OH-terminated SiO2(101) (α-cristobalite, single silanols, 4.9 OH nm⁻²), etch step (*CH2)SiF(CH3)2 + HF(g) → *CH3 + SiF2(CH3)2(g) (HF breaking the last Si-C back bond), lateral cell size: 1.63 nm²; r2SCAN+rVV10; HOMO level of the slab before the etch step (E_vac = 0) -7.63 eV; pre-reaction lowest unoccupied energy level of the slab with respect to vacuum -1.11 eV; change in the slab's outward dipole per simulation cell on going from the unreacted surface to the saddle point -0.23 e Å